PBEsol (partly with r2SCAN force constants) + T-matrix and Boltzmann transport run on alpha-Al2O3, point defect Si(Al), charge +1, no free-carrier scattering, 1e20 defects/cm³, averaged over directions (remark: the same calculation in r2SCAN missed its lab check on dopants that give free carriers; the defect's scattering is probably a little low) finished: κph at room temperature for a 20 nm phonon-boundary scattering length = 12.2 W/m-K, κph at room temperature for a 100 nm phonon-boundary scattering length = 20.4 W/m-K, κph at room temperature for a 1000 nm phonon-boundary scattering length = 30.0 W/m-K
r2SCAN + T-matrix and Boltzmann transport run on 4H-SiC (P63mc), Ga on C's site, 4H polytype, hexagonal (h) C site, charge +2, 3 unpaired electrons, no free-carrier scattering, 1e20 defects/cm³, averaged over directions (remark: this method missed its lab check on dopants that give free carriers; leaves out scattering by the defect's spin or reorientation) finished: phonon thermal conductivity at room temperature with the defect's mass mismatch but unchanged force constants = 206 W/m-K
r2SCAN + T-matrix and Boltzmann transport run on wurtzite AlN (P6_3mc), point defect H(N), charge -2, H relaxed off the site, like an interstitial beside a vacancy, no free-carrier scattering, 1e20 defects/cm³, averaged over directions (remark: this method missed its lab check on dopants that give free carriers; the defect's scattering is probably a little low; its structure depends on the supercell's size) finished: LTC at room temperature with the defect modelled solely by changes in interatomic force constants = 140 W/m-K
HSE06 (partly with r2SCAN force constants) + T-matrix and Boltzmann transport run on zinc-blende GeSi (F-43m), Sn on Si's site, ordered model, neutral, 1e20 defects/cm³ (remark: the same calculation in r2SCAN missed its lab check; the real, disordered material conducts heat much less well) finished: phonon thermal conductivity at room temperature with the defect's mass mismatch but unchanged force constants = 61.5 W/m-K, LTC at room temperature with the defect modelled solely by changes in interatomic force constants = 107 W/m-K
r2SCAN + T-matrix and Boltzmann transport run on diamond (C), point defect Fe(i), charge -2, no free-carrier scattering, 1e20 defects/cm³ (remark: this method missed its lab check on dopants that give free carriers) finished: κph at room temperature for a 20 nm phonon-boundary scattering length = 52.1 W/m-K, κph at room temperature for a 100 nm phonon-boundary scattering length = 111 W/m-K, κph at room temperature for a 1000 nm phonon-boundary scattering length = 183 W/m-K
PBEsol (partly with r2SCAN force constants) + T-matrix and Boltzmann transport run on rhombohedral ZnInGaO4 (R3m), point defect As(Ga), ordered model, charge +2, no free-carrier scattering, 1e20 defects/cm³ (remark: the same calculation in r2SCAN missed its lab check on dopants that give free carriers; the defect's scattering is probably a little low; the real, disordered material conducts heat much less well) finished: lattice thermal conductivity perpendicular to the c axis at room temperature = 22.7 W/m-K, κL ∥ c at room temperature = 17.6 W/m-K
PBEsol (partly with r2SCAN force constants) + T-matrix and Boltzmann transport run on MgO (Fm-3m), Mn on Mg's site, neutral, 5 unpaired electrons (remark: the same calculation in r2SCAN missed its lab check; leaves out scattering by the defect's spin or reorientation) finished: κL at room temperature with 1 × 10¹⁷ defects/cm³ = 54.2 W/m-K, lattice thermal conductivity κL (300 K, 1e18 defects/cm³) = 54.1 W/m-K, phonon contribution to the thermal conductivity at room temperature with 1 × 10¹⁹ defects per cm³ = 52.9 W/m-K, lattice thermal conductivity (LTC) with 1 × 10^20 defects/cm^3 at room temperature = 46.2 W/m-K, phonon thermal conductivity at room temperature and a defect density of 1 × 10²¹ cm⁻³ = 28.7 W/m-K
PBEsol (partly with r2SCAN force constants) + T-matrix and Boltzmann transport run on β-Si3N4, point defect P(Si), charge -1, P relaxed off the site, like an interstitial beside a vacancy, no free-carrier scattering, 1e20 defects/cm³, averaged over directions (remark: the same calculation in r2SCAN missed its lab check on dopants that give free carriers; the defect's scattering is probably a little low; this method makes the pure crystal's conductivity far too high) finished: LTC at room temperature with the defect modelled solely by changes in interatomic force constants = 93.1 W/m-K